[r2SCAN] IrCoCuSi (space group F-43m), Au(Cu) center, 1 in 8: energy of substitution = 2.12 eV
[HSE06] Cs₂Li₃At₅ (space group C2/m), Mn(Li) center (6-fold site), 1 in 9: energy of substitution = 2.48 eV
[r2SCAN] RbK₂LaBr₆ (space group R3), Ba(La) center, 1 in 4: energy of substitution = 3.08 eV
[r2SCAN] Ti₃As (space group I-4), Nb(Ti) center (next to 2 As and 10 Ti), 1 in 24: energy of substitution = 0.09 eV
[AM05] Zr₅Si₃N (space group P6₃/mcm), Hf(Zr) center (8-fold site), 1 in 20 (remark: doubtful: it includes the strain energy of another functional's geometry): energy of substitution = 0.06 eV
[SevenNet-l3i5 (machine-learned potential)] Yb₂MnSe₄ (space group I4₁/amd), Bi(Mn) center, 1 in 4: energy of substitution = -0.14 eV
[LDA] CrB-type nickel monoboride, Ga(Ni) center, 1 in 12 (remark: doubtful: it includes the strain energy of another functional's geometry): energy of substitution = 3.00 eV
[r2SCAN] CaF2-type cobalt disilicide, Ti(Co) center, 1 in 8: energy of substitution = 1.60 eV